Calculated properties

LAK on r2SCAN geometries gives SiGe (space group F-43m) doped with 8.7×10²⁰ cm⁻³ Al occupying 3.7% of the Si sublattice (ordered alloy supercell, periodic charge-neutral doping, pristine r2SCAN lattice constants, SOC not included) (remark: not checked against measurements) a hole Fermi energy (Ev − EF) with the acceptors replaced by host atoms and their holes compensated by jellium of 0.320 eV.

DFT (r2SCAN) predicts that bulk Si (Fd-3m) containing In_Si defects at a site fraction of 0.463% (2.3×10²⁰ cm⁻³) (neutral dopants in a periodic supercell, undoped r2SCAN lattice parameters, without SOC) (remark: not checked against measurements) has a hole Fermi energy (Ev − EF) with the acceptors replaced by host atoms and their holes compensated by jellium of 0.118 eV.

LAK on r2SCAN+rVV10 geometries predicts that 2H-MoTe2 (P63/mmc) with Nb on 12.5% of the Mo sites (1.6×10²¹ cm⁻³) (bulk layered crystal, periodic array of neutral dopants, at the undoped r2SCAN+rVV10 lattice, no spin-orbit coupling) (remark: not checked against measurements) has a Fermi level depth below the valence band maximum (undoped host, rigid-band approximation, same hole concentration) of 0.211 eV and a DOS(EF) of the pristine host under equivalent rigid-band hole doping of 1.7e+22 per eV per cm³.

LAK on r2SCAN geometries predicts that Ge:In (Fd-3m, 3.12 at.% substitutional, N_In = 1.4×10²¹ cm⁻³) (periodic neutral impurities, r2SCAN lattice of the undoped host, spin-orbit coupling neglected, conduction band minimum taken at the L point) (remark: not checked against measurements) has an energy difference between the valence band edge and the Fermi level (Ev − EF) of 0.453 eV and a depth of the Fermi level below the CBM of 1.084 eV.

DFT (r2SCAN) gives SiGe (F-43m) with In on 3.7% of the Si sites (8.7×10²⁰ cm⁻³) (ordered alloy, periodic array of neutral dopants, at the undoped r2SCAN lattice, no spin-orbit coupling) (remark: not checked against measurements) a Fermi level depth below the valence band maximum (undoped host, rigid-band approximation, same hole concentration) of 0.328 eV and a DOS(EF) of the pristine host under equivalent rigid-band hole doping of 4.3e+21 per eV per cm³.

LAK on r2SCAN geometries gives InAs (space group F-43m) doped with 6.6×10²⁰ cm⁻³ Si occupying 3.7% of the As sublattice (non-SOC calculation, ordered array of charge-neutral dopants, undoped r2SCAN+rVV10 cell parameters) (remark: not checked against measurements) a hole Fermi energy (Ev − EF) with the acceptors replaced by host atoms and their holes compensated by jellium of 0.195 eV.

TASK on r2SCAN geometries predicts that Si3Ge (P-4m2) with Al on 0.694% of the Si sites (2.5×10²⁰ cm⁻³) (ordered alloy, periodic array of neutral dopants, site beside 2 Si and 2 Ge, at the undoped r2SCAN lattice, site symmetry mm2, no spin-orbit coupling) (remark: not checked against measurements; another form is close in energy, and other methods may prefer it) has an energy difference between the valence band edge and the Fermi level (Ev − EF) of 0.170 eV and a depth of the Fermi level below the CBM of 0.887 eV.

TASK on r2SCAN+rVV10 geometries gives 2H-WSe2 (space group P63/mmc) with As replacing 1.56% of the Se atoms (5.0×10²⁰ cm⁻³) (periodically doped bulk layered solid, neutral dopants, cell held at the pristine r2SCAN+rVV10 size and shape, no spin-orbit interaction) (remark: not checked against measurements) a Fermi level depth below the valence band maximum (undoped host, rigid-band approximation, same hole concentration) of 0.265 eV and a DOS(EF) of the pristine host under equivalent rigid-band hole doping of 4.3e+21 per eV per cm³.

TASK on r2SCAN geometries predicts that InAs (F-43m) with C on 3.7% of the As sites (6.6×10²⁰ cm⁻³) (periodic array of neutral dopants, at the undoped r2SCAN+rVV10 lattice, no spin-orbit coupling) (remark: not checked against measurements) has a Fermi level depth below the valence band maximum (undoped host, rigid-band approximation, same hole concentration) of 0.210 eV and a DOS(EF) of the pristine host under equivalent rigid-band hole doping of 4.9e+21 per eV per cm³.

TASK on r2SCAN geometries gives Si3Ge:In (P-4m2, [In] = 7.5×10²⁰ cm⁻³, 2.08% of Si sites) (ordered alloy, periodic array of neutral dopants, site beside 2 Si and 2 Ge, at the undoped r2SCAN lattice, site symmetry mm2, no spin-orbit coupling) (remark: not checked against measurements; another form is close in energy, and other methods may prefer it) an energy difference between the valence band edge and the Fermi level (Ev − EF) of 0.270 eV and a depth of the Fermi level below the CBM of 0.909 eV.

TASK on r2SCAN geometries gives GaAs (F-43m) with a substitutional carbon concentration of 1.4×10²¹ cm⁻³ (6.25% of the arsenic sublattice) (neutral dopants in a periodic supercell, undoped r2SCAN lattice parameters, without SOC) (remark: not checked against measurements) a Fermi level depth below the valence band maximum (undoped host, rigid-band approximation, same hole concentration) of 0.364 eV and a DOS(EF) of the pristine host under equivalent rigid-band hole doping of 6.1e+21 per eV per cm³.

HSE06 on r2SCAN geometries gives 3C-SiC (F-43m) with B on 6.25% of the C sites (3.0×10²¹ cm⁻³) (periodic array of neutral dopants, at the undoped r2SCAN lattice, no spin-orbit coupling) (remark: not checked against measurements; the Fermi level is uncertain) an energy difference between the valence band edge and the Fermi level (Ev − EF) of 0.212 eV and a depth of the Fermi level below the CBM of 1.999 eV.

LAK on r2SCAN geometries gives SiGe (space group F-43m) doped with 7.3×10²⁰ cm⁻³ Ga occupying 3.12% of the Ge sublattice (ordered alloy supercell, periodic charge-neutral doping, pristine r2SCAN lattice constants, SOC not included) (remark: not checked against measurements) a Fermi level depth below the valence band maximum (undoped host, rigid-band approximation, same hole concentration) of 0.289 eV and a DOS(EF) of the pristine host under equivalent rigid-band hole doping of 4.1e+21 per eV per cm³.

TASK on r2SCAN geometries gives F-43m 3C-SiC with Ga impurities filling 3.7% of the Si sites (N_Ga = 1.8×10²¹ cm⁻³) (neutral dopants in a periodic supercell, undoped r2SCAN lattice parameters, without SOC) (remark: not checked against measurements) a hole Fermi energy (Ev − EF) with the acceptors replaced by host atoms and their holes compensated by jellium of 0.187 eV.

TASK on r2SCAN geometries gives SiGe (F-43m) with a substitutional gallium concentration of 1.5×10²¹ cm⁻³ (6.25% of the germanium sublattice) (ordered alloy supercell, periodic charge-neutral doping, pristine r2SCAN lattice constants, SOC not included) (remark: not checked against measurements) a Fermi level depth below the valence band maximum (undoped host, rigid-band approximation, same hole concentration) of 0.501 eV and a DOS(EF) of the pristine host under equivalent rigid-band hole doping of 5e+21 per eV per cm³.

r2SCAN on r2SCAN+rVV10 geometries predicts that 2H-WSe2 (space group P63/mmc) with Ta replacing 3.12% of the W atoms (5.0×10²⁰ cm⁻³) (periodically doped bulk layered solid, neutral dopants, cell held at the pristine r2SCAN+rVV10 size and shape, no spin-orbit interaction) (remark: not checked against measurements; the sampled k-points may miss some valleys) has an energy difference between the valence band edge and the Fermi level (Ev − EF) of 0.223 eV and a depth of the Fermi level below the CBM of 1.330 eV.

TASK on r2SCAN geometries gives SiGe (space group F-43m) doped with 7.3×10²⁰ cm⁻³ In occupying 3.12% of the Ge sublattice (ordered alloy supercell, periodic charge-neutral doping, pristine r2SCAN lattice constants, SOC not included) (remark: not checked against measurements) a Fermi level depth below the valence band maximum (undoped host, rigid-band approximation, same hole concentration) of 0.329 eV and a DOS(EF) of the pristine host under equivalent rigid-band hole doping of 3.6e+21 per eV per cm³.

HSE06 on r2SCAN geometries gives SiGe (F-43m) with Al on 3.12% of the Ge sites (7.3×10²⁰ cm⁻³) (ordered alloy, periodic array of neutral dopants, at the undoped r2SCAN lattice, no spin-orbit coupling) (remark: not checked against measurements) an energy difference between the valence band edge and the Fermi level (Ev − EF) of 0.283 eV and a depth of the Fermi level below the CBM of 1.304 eV.

TASK on r2SCAN geometries predicts that Si3Ge:In (P-4m2, [In] = 3.8×10²⁰ cm⁻³, 1.04% of Si sites) (ordered alloy, periodic array of neutral dopants, site beside 2 Si and 2 Ge, at the undoped r2SCAN lattice, site symmetry mm2, no spin-orbit coupling) (remark: not checked against measurements; another form is close in energy, and other methods may prefer it) has a hole Fermi energy (Ev − EF) with the acceptors replaced by host atoms and their holes compensated by jellium of 0.209 eV.

LAK on r2SCAN geometries gives Si3Ge:Al (P-4m2, [Al] = 1.9×10²⁰ cm⁻³, 1.56% of Ge sites) (ordered alloy supercell, periodic charge-neutral doping, pristine r2SCAN lattice constants, SOC not included) (remark: not checked against measurements) a Fermi level depth below the valence band maximum (undoped host, rigid-band approximation, same hole concentration) of 0.120 eV and a DOS(EF) of the pristine host under equivalent rigid-band hole doping of 2.6e+21 per eV per cm³.

HSE06 on r2SCAN geometries predicts that InAs (F-43m) with a substitutional silicon concentration of 1.1×10²¹ cm⁻³ (6.25% of the arsenic sublattice) (non-SOC calculation, ordered array of charge-neutral dopants, undoped r2SCAN+rVV10 cell parameters) (remark: not checked against measurements) has an energy difference between the valence band edge and the Fermi level (Ev − EF) of 0.273 eV and a depth of the Fermi level below the CBM of 0.659 eV.

HSE06 on r2SCAN geometries predicts that SiGe (space group F-43m) doped with 8.7×10²⁰ cm⁻³ Al occupying 3.7% of the Ge sublattice (ordered alloy supercell, periodic charge-neutral doping, pristine r2SCAN lattice constants, SOC not included) (remark: not checked against measurements) has a Fermi level depth below the valence band maximum (undoped host, rigid-band approximation, same hole concentration) of 0.323 eV and a DOS(EF) of the pristine host under equivalent rigid-band hole doping of 4.3e+21 per eV per cm³.

DFT (r2SCAN) gives SiGe (space group F-43m) doped with 8.7×10²⁰ cm⁻³ B occupying 3.7% of the Si sublattice (ordered alloy supercell, periodic charge-neutral doping, pristine r2SCAN lattice constants, SOC not included) (remark: not checked against measurements) a Fermi level depth below the valence band maximum (undoped host, rigid-band approximation, same hole concentration) of 0.328 eV and a DOS(EF) of the pristine host under equivalent rigid-band hole doping of 4.3e+21 per eV per cm³.

LAK on r2SCAN geometries predicts that bulk Si (Fd-3m) containing Ga_Si defects at a site fraction of 1.56% (7.7×10²⁰ cm⁻³) (neutral dopants in a periodic supercell, undoped r2SCAN lattice parameters, without SOC) (remark: not checked against measurements) has a hole Fermi energy (Ev − EF) with the acceptors replaced by host atoms and their holes compensated by jellium of 0.254 eV.